First-principles data

r²SCAN predicts that the (311) face of Ta2NbB2 (space group Cmmm) has a surface energy per unit area of 3.4 J m-2.
DD-r2SCANH with spin-orbit coupling predicts that ZnAl2SnN4 (space group I-42m) has an offset of the lowest direct gap above the band gap computed with DD-r²SCANH of 0.00 eV.
r2SCAN, with independent particles gives ordered W0.5Mo0.5Si2 (space group P4/mmm) a thin-film extinction coefficient (k) at λ = 365 nm of 2.41 and a Re(ñ) of the film at 365 nm of 4.57.
GGA-PBEsol predicts that lead antimonate (space group Ima2) has a calculated lowest direct bandgap of 1.91 eV.
r2SCAN+rVV10 gives the (102) surface of CuBe2AlTe4 (space group I-42m) a surface energy per unit area of 0.6 J m-2.
r2SCAN+DMFT at 600 K, paramagnetic, with an assumed rate for phonons gives Ba4CrHfMo2O12 (space group R-3m) (double counting: following, bands: r2scan, kelvin: 600) a ρ_DMFT(600 K) of 603 uOhm cm and a DFT+DMFT thermopower S(600 K) of -14 μV K⁻¹.
DFT-LDA gives SrAlSn (space group P3m1) a ρ of 4.75 g/cm3, an energy relative to competing phases of 29 meV/atom and a DOS at the Fermi level of 0.28 per eV per atom.
HSE predicts that Ge4MoO11 (space group P-1) has a calculated lowest direct bandgap of 3.32 eV and a calculated SOC-corrected band gap of 3.27 eV.
AMSET without the carriers' screening of phonons (r2SCAN's bands fitted to HSE06's, with spin-orbit coupling) predicts that La3Au3BiSb3 (space group R3c) (temperature: 900, bands: hse06, carriers: holes, doping: 19) has a μh (AMSET, 900 K) of 20 cm²/Vs, a second-best-axis μp at 900 K computed with AMSET of 20 cm²/Vs, a fraction of hole scattering due to polar phonons in the pure crystal at 900 K of 95 %, a polar optical phonon scattering rate of holes in the pure crystal at 900 K of 56.7 per ps, a hole mobility at p = 10¹⁹ cm⁻³ and 900 K (AMSET) of 18 cm²/Vs and a p-type conductivity at p = 10¹⁹ cm⁻³ and 900 K (AMSET) of 38 S/cm.
r2SCAN, intrinsic part, bands filled at 300 K predicts that HfIr3Te2 (space group P-3m1) has an intrinsic spin Hall conductivity calculated with r²SCAN of 661 ħ/e S/cm and an unconventional spin Hall conductivity (r²SCAN, spin polarisation along the spin flow) of 312 ħ/e S/cm.
HSE gives TlScSe2 (space group P63/mmc) a calculated lowest direct bandgap of 2.12 eV, a calculated SOC-corrected band gap of 0.91 eV, a ρ of 6.46 g/cm3 and an energy relative to competing phases of -30 meV/atom.
a calculation of effective masses (r2SCAN on HSE06's structure, without spin-orbit coupling) predicts that CuAu3Ga2Al2Te8 (space group P-4) has a direction-averaged hole mass of 0.47 m₀, a smallest principal effective mass of holes of 0.38 m₀, a mh* along the heaviest direction of 0.53 m₀, a hole density-of-states effective mass of 0.60 m₀, a splitting between the top two valence bands at the VBM of 0.10 eV and a minimum energy spacing between the highest and second-highest valence bands near the band edge of 0.03 eV.
r²SCAN gives the (103) face of GeSi2O6 (space group P43212) an ionization energy of 7.5 eV.
DD-r2SCANH with spin-orbit coupling gives BeSiSe3 (space group Cc) an offset of the lowest direct gap above the band gap computed with DD-r²SCANH of 0.01 eV.
r²SCAN gives CuGeAsSe (space group R3m) a photon-energy span of the hyperbolic band of 0.00 eV, a metric chroma (C*) of 4, a L* of 65, a CIELAB red–green component of -2, a b* of -4 and a smallest principal plasma frequency ħω_p of 1.28 eV.
r²SCAN predicts that La2Ta3O8S2 (space group Pnnm) has a magnetic moment of 0.0 μ_B/atom.
HSE gives ordered Cs0.5Rb0.5Al3GeSb2 (space group Pm) (temperature: 300) (remark: k-mesh untested) a largest principal value of the lattice thermal conductivity tensor at 300 K (HSE06, phonon BTE) of 0.86 W/mK, an average isotopically pure lattice thermal conductivity at 300 K (BTE, HSE06) of 0.86 W/mK, an a-axis lattice thermal conductivity at 300 K (BTE, HSE06) of 0.84 W/mK, a b-axis lattice thermal conductivity at 300 K (HSE06, phonon BTE) of 0.85 W/mK and a BTE-predicted c-direction phonon thermal conductivity κph at 300 K in HSE06 of 0.86 W/mK.
r2SCAN+U predicts that Ca4CrIrV2O12 (space group P-1) has a largest atom-resolved magnetic moment of 2.32 μ_B, a saturation magnetisation μ_0M_s of 0.00 T and an energy advantage of parallel spin alignment over the best alternative arrangement of -13 meV per magnetic atom.
r2SCAN+rVV10 gives Hg2Ta3Se6 (space group P3m1) (remark: the magnetic order is undecided) a magnetic moment of 0.2 μ_B/atom.
r2SCAN+U gives FeOsO4 (space group I41md) a calculated Kane parameter Ep for the transition across the lowest direct bandgap of 0.00 eV, a calculated absorption onset relative to the band gap of 0.48 eV, a double refraction for 589 nm light of 0.184 and a n(589 nm) of 2.44.
r²SCAN predicts that NaMn2Te3 (space group P63/mmc) has a bulk modulus of 40 GPa.
r²SCAN gives the (10-11) face of Pb4La4Ti7O24 (space group P3) a surface energy per unit area of 1.0 J m-2.
r2SCAN, of the electrons alone, at long wavelengths predicts that CsBaHfNbO6 (space group F-43m) has a birefringence of 0.000 and a refraction index of 2.242.
AMSET without the carriers' screening of phonons (r2SCAN's bands fitted to HSE06's, with spin-orbit coupling) gives BaNiO2 (space group Cmcm) (temperature: 600, bands: hse06, carriers: holes, doping: 19) a μh (AMSET, 600 K) of 1 cm²/Vs, a second-best-axis μp at 600 K computed with AMSET of 0.0 cm²/Vs, a fraction of hole scattering due to polar phonons in the pure crystal at 600 K of 96 %, a polar optical phonon scattering rate of holes in the pure crystal at 600 K of 1057.2 per ps, a hole mobility at p = 10¹⁹ cm⁻³ and 600 K (AMSET) of 1 cm²/Vs and a p-type conductivity at p = 10¹⁹ cm⁻³ and 600 K (AMSET) of 1 S/cm.